Computed values

Crystal & Case & Theory & Remark & Result \\
\hline
protonolysis channel of the gas-phase WCl$_{6}$ + CH$_{3}$C(O)OH reaction leading to W(CH$_{3}$C(O)O)Cl$_{5}$ + HCl & - & transition-state theory with Eckart tunneling on ωB97M-V//ωB97X-D3(BJ) & this method missed its lab check on rates; part of the path wasn't followed, so the barrier may be higher & log₁₀ of the rate coefficient in cm³ molecule⁻¹ s⁻¹ at 100 °C in the high-pressure limit -24.9; log₁₀ of the rate coefficient in cm³ molecule⁻¹ s⁻¹ at 200 °C in the high-pressure limit -22.7; log₁₀ of the rate coefficient in cm³ molecule⁻¹ s⁻¹ at 300 °C in the high-pressure limit -21.2; log₁₀ of the rate coefficient in cm³ molecule⁻¹ s⁻¹ at 400 °C in the high-pressure limit -20.2 \\
non-crystalline SiCN hydrogenated to 21 at.% H (cell formula Si$_{46}$N$_{32}$C$_{26}$H$_{28}$) & reaction Si-C + H2 → Si-H + H-C of one molecule with one Si-C bond, attack at the Si of one SiN2C2 unit, 2.09 Å bond picked for low saddle-point energy, leaving C attached to 1 H and 3 Si at 101°, 111° and 129° to this bond & r²SCAN+rVV10 & this method missed its lab check on reaction energies; the glass is a bond-switching model; this glass's gap and easiest reactions may be those of defects & reaction energy relative to the gas-phase molecule and the pristine glass (negative = exothermic) -0.52 eV \\